Simulation summary

r2SCAN meta-GGA run on C2H6TeI2 (space group C2/c), (110) surface finished: surface energy = 0.0 J/m²
r2SCAN+U run on pseudobrookite CoTi₂O₅ finished: density = 4.24 g/cm³, energy above competing phases = -5 meV/atom
r2SCAN meta-GGA run on Zr3Co (space group Cmcm) finished: bulk modulus = 99 GPa
r2SCAN+U run on MgFeGaO₄ (space group Imma, No. 74) finished: net magnetic moment = 0.0 μB per atom
r2SCAN+U run on 3R-CuCrO₂ finished: shear modulus = 57 GPa, Young's modulus = 155 GPa
diffusion Monte Carlo on cohesion (with LDA's fixed nodes) run on triclinic Mg₂B₂O₅ finished: cohesive energy by diffusion Monte Carlo = 6.15 eV per atom
r2SCAN+rVV10 run on CoThI (space group P3̄m1, No. 164) finished: formation energy = -0.7 eV per atom
HSE06, on r2SCAN's cells run on BiNb₂O₆F (space group Imma, No. 74) finished: HSE06 gap's slope with pressure = 16.8 meV per GPa, slope of the HSE06 band gap with the logarithm of the volume = -2.27 eV